Simulation summary

We ran PBEsol+SOC on a Co dopant on a Ga site (4-fold site) in Ca₂Ga₂O₅ in Ima2 (25% Co) and found that its net spin magnetisation per cell is 3.995 μ_B, its largest on-site spin moment is 2.758 μ_B and its maximum absolute m_orb over all atomic sites is 0.139 μ_B.

When a Bi dopant on a Sn site in a sheet of HfSn₂S₆ (1 in 8) is calculated with TM (remark: doubtful), the net spin magnetisation per cell is 0.500 μ_B and the largest on-site spin moment is 0.046 μ_B.

When Ba substituting for Cs in Cs2ZrBr5I in I4mm (1 in 8) is calculated with r²SCAN, the net spin magnetisation per cell is 1 μ_B and the largest on-site spin moment is 0.292 μ_B.

We ran TASK on Au substituting for Al in α-Al2O3 in R-3c (1 in 16) and found that its net spin magnetisation per cell is 2 μ_B and its largest on-site spin moment is 0.917 μ_B.